Task: estimate the PW91 result for cubic CoGaW2 (space group Fm-3m, cubic).
Answer: net magnetization 0.3 μB/atom

Q: What does WC give for Fe4Co3Ni (space group P4/mmm) (+1.5% uniaxial strain along [110])?
A: The net magnetization is 2.1 μB/atom.

Q: What does r²SCAN give for rhombohedral Al8Ni3O17Rb (space group R3m, rhombohedral)?
A: The net magnetization is 0.1 μB/atom.

Task: estimate the GGA-PBE result for FeCoAgPb (space group F-43m) (at 12 GPa).
Answer: net magnetization 1.0 μB/atom